First-principles data

According to r2SCAN+U, Mg3Fe4V6O24 (P-1, no. 2) has a net magnetic moment μ of 0.00 Bohr magnetons per atom.